First-principles data

Task: estimate the HSE06 on r2SCAN geometries result for an O atom (bonded to 1 In, 1 Ga and 1 Zn; 2.73 Å from the defect) at an O vacancy (charge +2; the missing O was bonded to 2 In, 1 Ga and 1 Zn; nearest metals Ga at 2.0 Å, Zn at 2.0 Å, In at 2.2 Å, In at 2.7 Å and In at 2.8 Å) in a-InGaZnO4 at a low density of 5.53 g/cm³ (remark: such values missed their lab check; a learned potential made the glass).
Answer: ¹⁷O QCC (C_Q) 5.54 MHz